In experiments on unstrained Ni3Fe (Cu3Au type, Pm-3m), the ordered moment is 2.97 μB (for Fe, ordered, neutron diffraction). We ran DFT (LDA) on L12 Ni3Fe (Pm-3m) (under biaxial strain of +1% in the (001) plane) and found that its density of states within about 0.2 eV of the Fermi level is 0.824 states/eV per atom, its mean Fermi velocity is 2.682 10⁵ m/s, its spin polarisation near the Fermi level is -60.24 % and its largest spin moment on one atom is 2.766 μB. We ran DFT-r2SCAN on ordered TiSi0.5Ge0.5 (Pmma) (under biaxial strain of +2% in the (010) plane) and found that its density of states within about 0.2 eV of the Fermi level is 0.419 states/eV per atom and its mean in-plane stress, positive in tension is 3.217 GPa. When LiAuTaCl6 (R3) is calculated with DFT (LDA) (remark: doubtful: the average over energy may be far from the value at the Fermi level itself, and can even change the other way), the density of states within about 0.2 eV of the Fermi level is 0.606 states/eV per atom. We ran vdW-DF-cx on HfTi3Si2Ge2 (Pm) (at 3 GPa) and found that its density of states within about 0.2 eV of the Fermi level is 0.279 states/eV per atom. We ran PBE+D3(BJ) on HgGaO2 (P4mm) and found that its density of states within about 0.2 eV of the Fermi level is 0.370 states/eV per atom and its mean Fermi velocity is 4.191 10⁵ m/s. We ran DFT-PBE on AgAu2Sn (R3m) (on the lattice of AgCu2Sn) and found that its density of states within about 0.2 eV of the Fermi level is 0.219 states/eV per atom. We ran DFT-PBEsol on LaB2C2 (P4/mbm) (uniaxial ε_[110] = +1.5%, ε⊥ = 0) and found that its density of states within about 0.2 eV of the Fermi level is 0.198 states/eV per atom, its energy relative to the unstrained cell is 3.508 meV/atom and its uniaxial stress, positive in tension is 6.888 GPa. We ran DFT-r2SCAN on indium(III) phosphide (P4/mmm) (remark: doubtful) and found that its density of states within about 0.2 eV of the Fermi level is 0.476 states/eV per atom and its mean Fermi velocity is 10.88 10⁵ m/s. When FeCo2Pd (P4/mmm) is calculated with DFT (LDA), the density of states within about 0.2 eV of the Fermi level is 0.936 states/eV per atom, the mean Fermi velocity is 3.367 10⁵ m/s, the spin polarisation near the Fermi level is -64.24 % and the largest spin moment on one atom is 2.742 μB. When CoCu2Al6 (P-3m1) is calculated with DFT-PBEsol, the density of states within about 0.2 eV of the Fermi level is 0.389 states/eV per atom. When copper gallium oxide (P4mm) is calculated with r2SCAN+rVV10, the density of states within about 0.2 eV of the Fermi level is 0.318 states/eV per atom and the mean Fermi velocity is 5.585 10⁵ m/s. When rock-salt silicon carbide is calculated with DFT-PBEsol, the density of states within about 0.2 eV of the Fermi level is 0.148 states/eV per atom.